Simulation summary

BaCa2Ga [P4/mmm] by r2SCAN → electric field gradient Vzz at Ga -2.87 ×10²¹ V/m², Ga quadrupolar coupling constant CQ (absolute value) 11.8 MHz, highest Ga NQR frequency 5.92 MHz
P3221 SiO2(01-11) on Fd-3m C(110) by r2SCAN+rVV10 → ideal work of separation 1.46 J m-2, interface dipole barrier -0.47 eV
C12H21N2NaS [P-1], p-type carriers by r2SCAN+SOC (remark: The holes are so heavy that they may hop rather than move in bands, which the calculation assumes) → (S²σ/τ)_max at T = 300 K 2.7 ×10¹⁰ W/(m K² s), (S²σ/τ)_max at T = 600 K 2.0 ×10¹⁰ W/(m K² s)
Sr2GaTaO6 [I4/m], at 300 kelvin by r2SCAN → frequency below which phonons contribute 50% of κL in 100 nm grains 168 cm⁻¹, frequency below which phonons contribute 90% of κL in 100 nm grains 386 cm⁻¹
FeNi6Pt2 [C2/m] by r2SCAN+SOC → μ_orb of Fe (spins ∥ [1 0 0.30]) 0.053 Bohr magnetons, μ_orb of Pt (spins ∥ [1 0 0.30]) 0.092 Bohr magnetons, μ_orb of Fe (spins ∥ [0.05 0 1]) 0.050 Bohr magnetons, μ_orb of Pt (spins ∥ [0.05 0 1]) 0.070 Bohr magnetons
vertical ZrNBr/BiITe heterostructure of monolayers by HSE06 with a spin-orbit shift → calculated Eg(bottom layer) 0.974 eV, calculated Eg(top layer) 2.579 eV
Mg3MnN4 [Pmn21] by r2SCAN+SOC → magnetocrystalline anisotropy K 0.012 MJ/m³, MCA energy 0.0071 meV per magnetic atom
ScMg2ZrAg2Au2 [P-4m2], 197Au Mössbauer spectrum by r2SCAN → electric quadrupole splitting at the gold nucleus -0.28 mm/s, electric field gradient Vzz at Au -2.57 ×10²¹ V/m², Au-site field-gradient asymmetry parameter 0.48
MgCoMn3O8 [Cm] by r2SCAN+U → electric field gradient Vzz at Mg 0.29 ×10²¹ V/m², Mg-site field-gradient asymmetry parameter 0.12, Mg quadrupolar coupling constant CQ (absolute value) 1.39 MHz, highest Mg NQR frequency 0.415 MHz, electric field gradient Vzz at Co 10.8 ×10²¹ V/m², Co-site field-gradient asymmetry parameter 0.92
Nb6Mn5Fe [Immm] by r2SCAN → energy above the convex hull 82 meV per atom
Ba4CaCu2O6(CO3) [Amm2], neutral C vacancy, C-rich by r2SCAN → ΔEf without atomic relaxation 8.76 eV, Δμ_tot 2 Bohr magnetons
MgIn8Ga6 [R-3] by r2SCAN → energy above the convex hull 93 meV per atom
Sr4Ta2O9 [P63/m] by r2SCAN → polaron mass for electrons 3.5 mₑ
MgPtAg2 [P4/mmm] by r2SCAN → electric field gradient Vzz at Pt -10.8 ×10²¹ V/m², Pt-site field-gradient asymmetry parameter 0.00
Sb2Te(0001)/Bi2Se3O10(110) interface by r2SCAN+rVV10 with HSE06 band edges (remark: this method failed a lab check: a barrier's change between two metals on one substrate) → electron injection barrier 1.28 eV
SrZnSb2 [Pnma] by r2SCAN+SOC (remark: The undoped crystal's own electrons and holes change the coefficient by 10 μV/K or more up to 10²⁰ per cm³ at 300 K, up to 10²⁰ at 600 K and up to 10²¹ at 900 K, and the second set's often at heavier doping and lower temperature too. Those values, of which some even have their sign reversed, hang on the overlap, and on giving electrons and holes the same relaxation time. r2SCAN can close a real gap) → Seebeck coefficient S (undoped, DOS scattering, 300 K) -4 μV K⁻¹
BaRh2IrGa4 [R-3m], iridium-193 Mössbauer spectra by r2SCAN → electric quadrupole splitting at the iridium nucleus -0.64 mm/s, electric field gradient Vzz at Ir -4.17 ×10²¹ V/m², Ir-site field-gradient asymmetry parameter 0.00
SrPt3Rh4O12 [Im-3] by r2SCAN → spin-wave stiffness 378 meV Å², exchange stiffness parameter 1.1 pJ/m
B-Nb2O5, hafnium atom occupying a niobium lattice site (Hf_Nb), defect formation energy minimized over growth conditions by r2SCAN with HSE06 band edges (remark: further charges may be stable) → E_form (EF at midgap) 1.00 eV
Ba2CaAuO6 [Fm-3m] by HSE06 → largest absolute integrated magnetization in any O atomic sphere 0.54 Bohr magnetons, largest absolute integrated magnetization in any Au atomic sphere 0.12 Bohr magnetons
MgS [R3m], holes by HSE06+SOC → (S²σ/τ)_max at T = 300 K 8.8 ×10¹⁰ W/(m K² s), (S²σ/τ)_max at T = 600 K 29 ×10¹⁰ W/(m K² s), (S²σ/τ)_max at T = 900 K 50 ×10¹⁰ W/(m K² s)
wolframite InTaO4 [P2/c], Cr on Ta's site, in the growth that favours it most by r2SCAN with HSE06 band edges (remark: further charges may be stable) → E_form (EF at midgap) 1.11 eV
Sr3Fe(CN)3 [P-3] by HSE06 → calculated minimum vertical gap between the valence and conduction bands 1.34 eV
Ba2Cu3Au [Fmmm], 197Au Mössbauer spectrum by r2SCAN → electric quadrupole splitting at the gold nucleus 2.61 mm/s, electric field gradient Vzz at Au 24.6 ×10²¹ V/m², Au-site field-gradient asymmetry parameter 0.05
Co2NiInN [P4/mmm] by r2SCAN → Pugh's ratio B/G 3.67
Sc2IrPd [P4/mmm] by r2SCAN → Ir quadrupolar coupling constant CQ (absolute value) 195 MHz, highest Ir NQR frequency 97.4 MHz
LaCuOS [P4/nmm], geometry: r2SCAN by G0W0 from r2SCAN, plus r2SCAN's shift by spin-orbit coupling → calculated minimum vertical gap between the valence and conduction bands 3.09 eV; vs measured: band gap = 3.1 eV (298 K)
ZrPt2Au [I4/mmm] by r2SCAN → electric field gradient Vzz at Au -16.8 ×10²¹ V/m², Au-site field-gradient asymmetry parameter 0.00, Au quadrupolar coupling constant CQ (absolute value) 222 MHz, highest Au NQR frequency 111 MHz
Ti8Au2C3N3 [P-3m1] by r2SCAN → electric field gradient Vzz at Au -34.1 ×10²¹ V/m², Au-site field-gradient asymmetry parameter 0.00, Au quadrupolar coupling constant CQ (absolute value) 451 MHz, highest Au NQR frequency 225 MHz
NdOs4Sb12 [Im-3] by r2SCAN → electric field gradient Vzz at Os 14.1 ×10²¹ V/m², Os-site field-gradient asymmetry parameter 0.00, Os quadrupolar coupling constant CQ (absolute value) 292 MHz, highest Os NQR frequency 146 MHz
MgNbFeIr [F-43m] by r2SCAN → density of states at the Fermi level with spin-orbit coupling 0.54 per eV per atom
YSc3Fe [Pm-3m] by r2SCAN → mean spins by Hirshfeld partitioning (Fe) 0.91 μB